Q: What does r2SCAN+rVV10 give for bis(2,4-dimethylpentadienyl)ruthenium adsorbed on a full inhibitor layer of bis(dimethylamino)dimethylsilane (bound by SiMe2(NMe2)2 + H* → SiC4H12N* + C2H7N; 2.1 per nm²) on amorphous SiO<sub>2</sub> surface bearing 4.1 OH groups per nm² (surface cell area 1.45 nm²) (remark: one patch of a glass that a learned potential made; the slab has a lower form)?
A: The nearest-neighbor distance from the molecule's H to surface O is 2.53 angstrom, the z-position of the precursor Ru relative to the top heavy atom of the undisturbed layer is 1.3 angstrom and the Bader charge of the adsorbate is 0.01 e.